Compound; Space group; Theory; Average volume per atom [Å3/atom]
Sr2YSnN3; P-4m2, No. 115; DFT (r2SCAN); 19.0